MS-B86bl predicts that In2AgSrGe (space group I4mm, No. 107) has a formation energy of -0.39 eV/atom.

HLE17 gives Ga3Co2Mn (space group P4/mmm, No. 123) ((110) biaxial strain, ε = -2.4%) a DOS near EF (about ±0.2 eV) of 0.546 states/eV per atom, a spin polarization near EF of -5.68 % and a maximum local spin moment of 3.416 μ_B.

DFT-PBEsol predicts that GaZr4Si (space group I422, No. 97) has a lowest optical-branch frequency at the BZ center (negative for an imaginary mode) of 113.0 1/cm, an e-ph resistivity at 300 K (I ∥ ab) of 33.34 uOhm cm, a c-axis ρe-ph at 300 K of 18.06 uOhm cm, a dimensionless electron–phonon coupling λel-ph of 0.354 and an electronic mean free path at T = 300 K of 5.017 nm.

DFT-r2SCAN gives Zn2Sn2AsBiSb2 (space group C2, No. 5) a DOS near EF (about ±0.4 eV) of 0.044 states/eV per atom, a frequency of the highest optical mode at Γ in the computed cell of 225.5 1/cm and an enthalpy of mixing ΔH_mix from the C2 end members Zn2Sn2AsSb3 and Zn2Sn2AsBi3 of -1.798 meV per atom.

r2SCAN+D3(BJ) predicts that PdSe2Br2Cl4 (space group P-1, No. 2) (remark: without LO-TO splitting) has a highest Γ-point phonon frequency of 389 1/cm.

r2SCAN+D3(BJ) predicts that AlNH2 (space group P3m1, No. 156) has a calculated minimum direct energy gap of 5.668 eV.

PET-MAD-S 1.6 (machine-learned potential) gives La3CSb (space group Pm-3m, No. 221) a longitudinal acoustic velocity (polycrystalline average) of 4.132 km s⁻¹, a transverse wave speed cT in a polycrystalline solid of 2.381 km s⁻¹ and a Debye temperature from elastic wave velocities of 260.5 K.

DFT-PBEsol predicts that RbKCl2F2 (space group Cmcm, No. 63) has a V/N of 23.1 Å^3/atom.